- the gas-phase protolysis GaF3 + (CH3)3CNH2 → Ga((CH3)3CNH)F2 + HF: collision-limit rate theory on ωB97M-V//ωB97X-D3(BJ) (remark: this method missed its lab check on rates; no saddle was found, and the real rate may be far lower; the pair may be trapped as a complex) log10 P_rxn per collision (upper limit, 100 °C, high-P limit) -3.0, log10 P_rxn per collision (upper limit, 200 °C, high-P limit) -2.5, log10 P_rxn per collision (upper limit, 300 °C, high-P limit) -2.2, log10 P_rxn per collision (upper limit, 400 °C, high-P limit) -2.0
- 4H-silicon carbide, C–Cl complex (C_{Si}–Cl_{C}), at the hexagonal C site and the quasi-cubic Si site, total magnetic moment 0 μB (charge +3) and 1 μB (charge +2), metastable state of charge +2: DFT-HSE06 (remark: such barriers missed their lab check, and real ones can be far lower) Marcus-theory energy barrier to electron capture, initial charge +3 2.18 eV, hole capture barrier Eb (classical, CCD, initial charge state q = +2) 0.18 eV, Marcus activation energy for hole capture by the defect in charge state +2 0.22 eV
- OH-covered a-SiO2 with 4.1 OH sites per nm², reaction O-H* + (O)2Ta(NMe2)3* → (O)3Ta(NMe2)2* + HNMe2 (later ligand exchange; following O-H* + Ta(NMe2)5 → O-Ta(NMe2)4* + HNMe2 and then O-H* + O-Ta(NMe2)4* → (O)2Ta(NMe2)3* + HNMe2; the grafted Ta is bonded to two O of the surface), cell area 1.45 nm²: transition-state theory on rev-vdW-DF2//r²SCAN+rVV10 (remark: r2SCAN+rVV10 missed its lab check on barriers; a higher saddle may lie on the way; one patch of a glass that a learned potential made) barrier-crossing rate constant at 100 °C expressed as log10(k/s⁻¹) 6.0, barrier-crossing rate constant at 200 °C expressed as log10(k/s⁻¹) 7.4, barrier-crossing rate constant at 300 °C expressed as log10(k/s⁻¹) 8.3, barrier-crossing rate constant at 400 °C expressed as log10(k/s⁻¹) 9.0
- Ti5Si3 [P63/mcm], interstitial C next to a vacancy of Ti, vacancy on the 4d Ti site: DFT-r2SCAN (remark: not checked against measurements; a lower pair with a displaced host atom isn't counted; only metastable, as the same atoms are lower as a pair) formation energy above that of the most favorable C site, at the Ti-rich extreme where the formation energy of a native defect falls to zero 6.71 eV, formation energy above that of the most favorable C site, at the Si-rich extreme where the formation energy of a native defect falls to zero 5.14 eV, defect formation energy relative to the lowest-energy C site, with chemical potentials halfway between their extremes 5.92 eV
- interfacial diffusion of Au at the Ir(111)/α-quartz SiO2(0001) coincidence interface with O termination, 13:4 supercell match, relative rotation 13.9°, with the strain (-0.4% and -0.4%) applied to SiO2: DFT-PBEsol (remark: the same calculation in r2SCAN missed its lab check; an idealized interface) migration barrier of the Au_Ir–V_Ir complex in the [-101] direction 3.19 eV, migration barrier of the Au_Ir–V_Ir complex in the [1-21] direction 3.19 eV
- bare W(110) slab, F atom (bonded to W, and to W of the surface; one of 3 alike) of intact adsorbed WF6, 0.88 nm⁻² coverage: PBEsol ΔSCF on r²SCAN+rVV10 geometries (remark: its lab check passed, but had no case like this; at best metastable, as a reacted form is lower) binding energy of the F 1s photoemission line (zero at the Fermi level, calibrated using one measured line) 684.97 eV
- a rearranged form of amorphous Al2O3 with OH, after adsorbing 1.8 HF per nm², 1.11 nm² cell: r²SCAN+rVV10 (remark: a rebuilt layer, which a real surface needn't reach; one patch of a glass that a learned potential made) vacuum-level shift ΔE_vac from the unmodified surface, with the slab-interior potential as reference 0.45 eV
- gas-phase ligand-exchange reaction Co(acac)2 + SiH2I2 → Co(acac)I + SiH2IOC(CH3)(CHC(CH3)(O)), acac: acetylacetonate: transition-state theory with Eckart tunneling on PW6B95-D3(BJ)//ωB97X-D3(BJ) (remark: not checked against measurements) log10(k∞/cm³ molecule⁻¹ s⁻¹) at 100 °C -17.2, log10(k∞/cm³ molecule⁻¹ s⁻¹) at 200 °C -17.0, log10(k∞/cm³ molecule⁻¹ s⁻¹) at 300 °C -16.8, log10(k∞/cm³ molecule⁻¹ s⁻¹) at 400 °C -16.7
- hydroxyl-covered monoclinic ZrO2(001) with a bridging OH density of 7.5 × 10¹⁴ cm⁻², N atom (in C9H17N2Zr; bonded to 2 C and Zr, and to Zr of the surface) of the adsorbed product of the step O-H* + ZrCp(NMe2)3 → O-Zr(C5H5)(NMe2)2* + HNMe2, 0.93 nm⁻² coverage: HSE06 ΔSCF on r²SCAN+rVV10 geometries (remark: its lab check passed, but had no case like this; the product may have lower forms) N 1s BE (vs. E_vac of the adsorbate-free surface, one-point calibration to experiment) 402.92 eV
- Co_i in amorphous AlN, q = 0, mean over supercells: r²SCAN+rVV10 on r²SCAN geometries (remark: not checked against measurements; a learned potential made the glass; a lower path may be missing) diffusion barrier for 10 Å of travel starting at the global-minimum site 2.65 eV
- amorphous indium-gallium oxide (1:2 In:Ga), Ga atom (bonded to 5 O at 1.87 to 2.03 Å), defect-free quenched configuration #7: HSE06 on r²SCAN geometries (remark: such values missed their lab check; a learned potential made the glass) ⁷¹Ga quadrupolar coupling constant C_Q 11.8 MHz
- reaction in water in which H2O2, acting with NH3, oxidizes the Ge–Si bond of Ge(SiH3)3-SiH3 (a molecular model of SiGe), extra explicit H2O: 3, etchant: 1 M and preassociated, oxidation: multistep: r²SCAN-D4/SMD//B3LYP-D4 (remark: this method missed its lab check) ΔGPC relative to isolated reactants (T = 25 °C) -371.1 kJ/mol
- initially clean NiSi(010) (Pnma setting, b the shortest axis) after adsorption of 14.2 N/nm², reaction N(g) → N(surface), 1.13 nm² supercell: r²SCAN+rVV10 (remark: not checked against measurements; a rebuilt layer, which a real surface needn't reach; the starting surface has a lower form) mean differential reaction energy over the range from zero to this coverage -5.82 eV
- amorphous phase of In-Ga-Zn-O with 2:3:1 cation stoichiometry, Ga atom (bonded to 5 O; 3.09 Å from the defect) at an O vacancy (charge +2; the missing O was bonded to 2 In and 1 Ga; nearest metals In at 2.1 Å, In at 2.4 Å, Ga at 2.8 Å, Ga at 3.1 Å and Zn at 3.3 Å): DFT-r2SCAN (remark: such values missed their lab check; a learned potential made the glass; includes a lasting rearrangement of the glass) ⁷¹Ga quadrupolar coupling constant C_Q 9.9 MHz, asymmetry parameter η of the electric field gradient tensor 0.65
- InGaZnO4 (amorphous, surface OH: 6.9 nm⁻²), band of the O-H stretch of OH bonded to Ga (one mode per cell) at the reacting site before the step O-H* + O-SiH2(NEt2)* → (O)2SiH2* + HNEt2 (earlier: SiH2(NEt2)2 binds at O-H and loses NEt2 as HNEt2), 1.2 nm² surface cell: DFT-PBEsol (remark: such values missed their lab check in r2SCAN+rVV10; one small patch, and a learned potential made the glass) band position (harmonic approximation) 3701 cm⁻¹
- amorphous In-Ga-Zn oxide (In:Ga:Zn = 3:1:1), O atom (bonded to 2 In and 1 Ga; 2.80 Å from the defect) at interstitial H (charge -1; as H on metal; nearest metals Zn at 1.6 Å, In at 2.0 Å, In at 2.7 Å, Ga at 3.1 Å and In at 3.4 Å): DFT-r2SCAN (remark: such values missed their lab check; a learned potential made the glass; usually not the lowest form at this charge) oxygen-17 quadrupolar coupling C_Q 5.13 MHz, asymmetry parameter η of the electric field gradient tensor 0.24